compound & space group & case & method & remark & result & experiment \\
\hline
PbSnTe2 & P4/mmm & - & HSEsol & without spin-orbit coupling & theoretical electronic band gap 0.17 eV & - \\
LaHfN2 & R-3m & (10-14) face & r²SCAN & - & energy of fluorine adsorption with the regularized-restored SCAN (r²SCAN) functional -2.852 eV & - \\
Cs24Pr8GaSb15O48 & P3m1 & - & r²SCAN & 4f levels left out & theoretical electronic band gap 3.19 eV & - \\
TbInGe2O7 & C2/c & - & r²SCAN & - & shear modulus of elasticity 51 GPa; Young's modulus E 135 GPa & - \\
Zr3RhS & Cmcm & - & r²SCAN & - & volumetric mass density 6.92 g cm⁻³; E_compound − E_competing phases -14 meV atom⁻¹; crystal binding energy relative to isolated atoms 6.21 eV atom⁻¹; N(EF) 0.38 per eV per atom & - \\
RbYCdS3 & Cmcm & - & r2SCAN+rVV10 & - & incompressibility 31 GPa & - \\
tetragonal strontium stannate & - & - & G0W0 from r2SCAN & - & theoretical QP gap at the G0W0 level 4.15 eV & SrSnO3 (Pnma): band gap 3.93 eV \\
Mg8Zn3SnTe12 & P1 & - & r2SCAN+rVV10 & - & incompressibility 33 GPa & - \\
Fe2Ni5Ga & Cmmm & - & r²SCAN & - & mean E_vac for a set of vacancies 1.21 eV & - \\
SrAlSiN3 & P21 & neutral point defect V_N & r²SCAN & - & M_tot(with vacancy) − M_tot(pristine) 1 μ_B & - \\
YSb3S6 & P21/m & - & DD-RSH-CAM with spin-orbit coupling & - & theoretical difference between the lowest direct and fundamental band gaps (E_dir − Eg) in DD-RSH-CAM 0.02 eV & - \\
Sc5Si2Sb2 & Cmce & - & r²SCAN & - & shear modulus of elasticity 48 GPa; Young's modulus E 119 GPa & - \\
cementite-type triiron boride & - & - & r²SCAN & - & formation energy of the most stable exchange antisite pair 2.44 eV & - \\
GeMo31S64 & P-6m2 & - & r2SCAN+rVV10 & - & enthalpy of formation -0.94 eV atom⁻¹ & - \\
RaZrO3 & Pm-3m & - & r²SCAN & - & incompressibility 160 GPa & - \\
Si2BP & I212121 & (114) surface & r²SCAN & - & surface energy per unit area 1.58 J m⁻² & - \\